DFT results

compound	symmetry	method	reflectance (450 nm) [%]	reflectance (550 nm) [%]	reflectance (633 nm) [%]	reflectance (650 nm) [%]
Ti2WFe	P4/mmm	r2SCAN	51	51	54	55
tetragonal TiNb2Pd	P4mm	r2SCAN	55	64	67	67